Simulation summary

We ran PBEsol on HSE06 geometries on the vacancy-H pair (V(Zn)–H(i)) in monoclinic InGaZnO4 (P2/m) (Ga and Zn ordered in rows, charge 0, spin 1/2, about C1 symmetry, nucleus: O with 1 Ga at 1.94 Å and 3 In at 2.21 to 2.23 Å, 2.67 Å from the atom with the most spin) (remark: this charge is never the stable one) and found that its Fermi contact hyperfine coupling a_iso of ¹⁷O is -0.66 MHz, its ¹⁷O axial hyperfine parameter b with A∥ = a + 2b is -7.21 MHz, its CQ(¹⁷O) is -1.23 MHz and its net spin within the atom's Voronoi cell is 0.043 electrons.

When Co(CO)3(NO) adsorbed on clean (111) surface of copper (0.88 nm² cell) is calculated with r²SCAN+rVV10, the adsorption energy for molecular (undissociated) adsorption, negative if favourable is -1.11 eV.

We ran PBEsol on HSE06 geometries on the N-vacancy pair (N(O)–V(O)) in zircon-type HfSiO4 (charge +2, spin 1/2, about Cs symmetry, nucleus: Si with 3 O at 1.63 Å and 1 N at 1.77 Å, 1.77 Å from the atom with the most spin) (remark: the isotropic part lacks core polarization) and found that its isotropic hyperfine interaction with the ²⁹Si nucleus is 27.9 MHz and its ²⁹Si dipolar hyperfine coupling T (A∥ = a_iso + 2T) is 0.94 MHz.

When amorphous Al2O3 with one added Rb atom (Fermi level at mid-gap) is calculated with r²SCAN+rVV10 on r²SCAN geometries (remark: not checked against measurements; a learned potential made the glass), the most stable charge state is 1 e.